Calculated properties

| compound | symmetry | case | theory | enthalpy of formation [eV/atom] |
|---|---|---|---|---|
| CrxZr1−xB2 (x = 0.25) | P6/mmm | randomly mixed alloy | r2SCAN meta-GGA | -0.81 |
| In0.375Ga0.625Se | P-6m2 | random alloy | r²SCAN+rVV10 | -0.66 |